Crystal & System & Method & Remark & Result \\
\hline
*SiH₃Cl → *SiH₃ + *Cl over Cu(111) & - & RPBE//rev-vdW-DF2 & not checked against measurements & reaction energy (each species adsorbed separately) -0.40 eV \\
*CH₃C(O)CHC(CH₂)O → *CH₂C(O)CHC(CH₂)O + *H over Rh(211) & - & optB88-vdW//rev-vdW-DF2 & not checked against measurements & reaction energy (each species adsorbed separately) -0.19 eV \\
elementary step Ir(cyclo[C(CHCH₃)CHCHCHCH])(CHD)* → Ir(CHD)* + cyclo[C(CHCH₃)CHCHCHCH]* over Ir(111) & chd: 1,3-cyclohexadiene & RPBE//rev-vdW-DF2 & this method puts whole depositions too far uphill & reaction energy (each species adsorbed separately) -1.16 eV \\
*CHCCHCCCHCHO + *O → *CHCCHCCCHCO + *OH on Ru(101̄1) & - & optB88-vdW//rev-vdW-DF2 & not checked against measurements & reaction energy (each species adsorbed separately) 0.04 eV \\
CH₃_ads → CH₂_ads + H_ads on aluminum-terminated Al₃Ta(110) & - & optB88-vdW//rev-vdW-DF2 & not checked against measurements & reaction energy (each species adsorbed separately) 0.56 eV \\
F atom transfer from adsorbed SiCl₃F to the Si-terminated (112) surface of tetragonal MoSi₂, leaving SiCl₃* & - & rev-vdW-DF2 & not checked against measurements & reaction energy (each species adsorbed separately) -1.21 eV \\
reaction of adsorbed MoOCl₄ with adsorbed SiH₃ to form adsorbed MoOCl₃ and SiH₃Cl on Mo(110) & - & r2SCAN+rVV10//rev-vdW-DF2 & this method puts whole depositions too far uphill & reaction energy (each species adsorbed separately) -0.08 eV \\
otherwise clean pseudomorphic Si₀.₇₅Ge₀.₂₅(001)-2×1 on Si (−1.0% in-plane strain) & reaction H* + H* → H2(g) (recombinative desorption) at neighbouring atoms of two dimers in one row (Si-H and Si-H), periodic surface cell, 2.36 nm² & RPBE//r2SCAN+rVV10 & not checked against measurements; one random arrangement of the alloy & reaction energy (to the separated products) 1.35 eV; reaction energy (to the adsorbed products, before desorption) 1.39 eV; desorption energy of the gaseous product -0.03 eV \\
decomposition of adsorbed SiI₃OC(CH₃)(CHC(CH₃)(O)) to adsorbed SiI₂OC(CH₃)(CHC(CH₃)(O)) and an adsorbed iodine atom on the silicon-terminated (011) surface of PtSi (indexed with b < a < c) & - & optB88-vdW//rev-vdW-DF2 & not checked against measurements; a lower, chelated state may have been missed & reaction energy (each species adsorbed separately) -1.39 eV \\
clean TiN (100) facet & reaction MoOF4 → MoOF3* + F* at a full inhibitor layer of butanethiol (bound by BuSH → C4H9S* + ½ H2; 5.6 per nm²), simulation cell cross-section 1.78 nm² & optB88-vdW//r2SCAN+rVV10 & not checked against measurements; other bonds change too; the inhibitors move aside, over an unknown barrier; the reference layer relaxed to a lower form & reaction energy (from the separated reactants to the adsorbed products) -1.36 eV \\
F atom transfer from adsorbed WOF to the Si-terminated (112) surface of tetragonal WSi₂, leaving WO* & - & r2SCAN+rVV10//rev-vdW-DF2 & this method puts whole depositions too far uphill & reaction energy (each species adsorbed separately) -0.30 eV \\
amorphous Al2O3 & reaction Al-O + NH3 → Al-NH2 + H-O of one molecule with one Al-O bond, at one 1.77 Å bond picked as typical, with the attacked Al bonded to 4 O, and the leaving O to 3 Al at angles of 115° and 118° to the bond & PBE0-D3(BJ) on r2SCAN+rVV10 geometries & the same calculation in r2SCAN+rVV10 missed its lab check on reaction energies; a learned potential made the glass; other bonds change too; the search is unsure in glasses with a metal; the attacked bond doesn't fully break & reaction energy (from the free gas and the empty glass, negative if favourable) 1.91 eV \\